When Cs3F2Br in P-3m1 (in the Cs3F2Cl lattice) is calculated with r2SCAN meta-GGA, the static dielectric constant is 6.8.
When silicon(IV) oxide in I-4 is calculated with DFT (PBEsol), the static dielectric constant is 3.7. When SiO2 (amorphous, quartz glass) is measured, the static permittivity is 3.8.
We ran r2SCAN meta-GGA on K3HCl2 in P-3m1 and found that its static dielectric constant is 5.7.
When InAl4N5 in I-4m2 is calculated with r2SCAN+D3(BJ), the static dielectric constant is 8.9.
When CaSiTeO6 in P-6c2 is calculated with DFT (PBEsol), the static dielectric constant is 9.4.
When Rb2SrMgSb2 in P-4m2 is calculated with DFT (PBEsol) (remark: doubtful), the static dielectric constant is 13.7.
When LiScAlBiO6 in R3 (-1.5% strain applied along the [1-100] axis) is calculated with r2SCAN meta-GGA, the static dielectric constant is 14.1.
When SrCd2TeO6 in R-3 is calculated with r2SCAN meta-GGA, the static dielectric constant is 15.7.
When SbAs3N4O4 in P1 is calculated with DFT (PBEsol), the static dielectric constant is 8.1.
When SrCuH3 in Cmc21 (at 10 GPa) is calculated with DFT (PBEsol), the static dielectric constant is 11.7.
When RbKBr2F2 in Cmcm (+1.5% biaxial strain in the (100) plane) is calculated with r2SCAN meta-GGA, the static dielectric constant is 9.3.
We ran DFT (PBEsol) on Ga2SiSe in I-42d (remark: doubtful) and found that its static dielectric constant is 16.4.
We ran r2SCAN meta-GGA on K2RbBiF6 in R3 and found that its static dielectric constant is 5.9.
We ran DFT (PBEsol) on Zn3STe2 in Cmc21 and found that its static dielectric constant is 10.7.
When CsBrF2 in P63/mmc is calculated with DFT (PBEsol), the static dielectric constant is 5.6.
When Li2ZnScInSe4S in Cm is calculated with r2SCAN meta-GGA, the static dielectric constant is 8.5.